First-principles data

Crystal & Case & Theory & Remark & Result \\
\hline
elementary step Al(CH$_3$CH(CH$_2$)CH$_3$)(CH$_3$)* → Al(CH$_3$)* + CH$_3$CH(CH$_2$)CH$_3$* over γ-TiAl(110) with Al termination & - & harmonic transition-state theory on optB88-vdW//rev-vdW-DF2 & the same calculation in rev-vdW-DF2 missed its lab check on barriers; no saddle, as the path falls straight to the products & log₁₀ of the forward rate constant k$_f$ (s⁻¹) at 200 °C 12.4; log₁₀ of the forward rate constant k$_f$ (s⁻¹) at 300 °C 12.5; log₁₀ of the forward rate constant k$_f$ (s⁻¹) at 400 °C 12.5; log₁₀(k_−1/s⁻¹), reverse step, per site with θ = 1 for each reacting adsorbate, T = 300 °C 10.5 \\
transition state of the gas-phase ligand exchange Ru(Me-amd)2(CO)2 + BH3 → RuH(Me-amd)(CO)2 + BH2N(C(CH3)(NCH3))(CH3) & singlet path, step 2 of 2; Me-amd: N,N'-dimethylacetamidinate & ωB97X-D3(BJ) & - & magnitude of the imaginary vibrational frequency 316 cm⁻¹; overall charge on the first reactant's atoms by Hirshfeld (stockholder) partitioning 0.12 e \\
polar Pca2_1 Hf$_{0.5}$Zr$_{0.5}$O$_2$(111) slab between the (0001) faces of two ruthenium electrodes shorted together & 6 cation planes thick, ordered alloy, hcp Ru strained to fit the film, abrupt single-domain model, polarization counted from cubic fluorite, with Y in place of all the outermost cations and 1/2 O removed for each outermost cation at its top interface, at the bottom electrode & r2SCAN+rVV10 & this method missed its lab check; includes any change in the interface's bonding & Φ$_n$(P away from electrode) − Φ$_n$(P toward electrode) -0.23 eV; switching-induced shift of the electron injection barrier, extrapolated to a thick film (P away from minus toward the electrode) -0.23 eV; λ$_{eff}$ of the electrode/film interface -0.033 Å \\
NH$_2$-functionalized (101) face of α-cristobalite SiO$_2$ (4.9 groups/nm²) & band of the N-H stretch of NH bonded to Hf and Si (one mode per cell) at the reacting site after the step N-H* + Hf(NEtMe)4 → N-Hf(NEtMe)3* + HNEtMe, cell covering 1.6 square nanometres & PBEsol & not checked against measurements; one of several forms of this termination; the product may have lower forms; rough, from few k-points & in-plane IR intensity per cell (x + y) 11 km/mol \\
reaction 5 Ni(CH2CHCH2)2(g) + 3/2 [AlCl3]2(g) → Ni5Al3(s) + 11/2 C2H4(g) + 19/2 C2H2(g) + 9 HCl(g) & - & RPBE//rev-vdW-DF2 & this method missed its lab check, putting depositions too far uphill & reaction energy from total electronic energies 23.33 eV; ΔG at 200 °C with each gas at 1 bar 9.15 eV; ΔG at 300 °C with each gas at 1 bar 6.55 eV; ΔG at 400 °C with each gas at 1 bar 3.95 eV \\
gas-phase dissociative ionization e⁻ + SnH3(NMe2) → SnH2(NMe2)⁺ + H + 2 e⁻ & - & CCSD(T)//ωB97X-D3(BJ) & not checked against measurements & thermochemical threshold E$_{th}$(0 K) 9.59 eV \\
Mo on Al's site in a stack of amorphous Al2O3 between Mo(110) electrodes with 6.2 more O per nm² & 4-fold O-coordinated site in a-Al$_2$O$_3$, 9.5 Å from the electrode's outermost plane at interface 2, 8.9×10¹³ cm⁻² & HSE06 & one site in one model & defect charge q for the Fermi level at that of the electrode 0.00 e; defect-induced gain in Bader electrons of the electrode 0.02; shortest bond length of the Mo atom, to O 1.91 Å; atoms-in-molecules (AIM) net charge on the molybdenum atom 1.85 e \\
amorphous InGaZnO4 of low density (5.53 g/cm³) & Ga atom (bonded to 4 O; 2.90 Å from the defect) at an O vacancy (charge 0; the missing O was bonded to 2 Ga and 2 Zn; nearest metals Ga at 1.2 Å, Zn at 1.8 Å, Zn at 1.9 Å, Ga at 2.6 Å and Ga at 2.9 Å) & r2SCAN & not checked against measurements; a learned potential made the glass; with the core hole its sign may differ & initial-state Ga 1s core-level binding energy shift relative to the Ga average in the defect-free film 0.38 eV; change in the atom's initial-state Ga 1s binding energy on introducing the defect 0.07 eV \\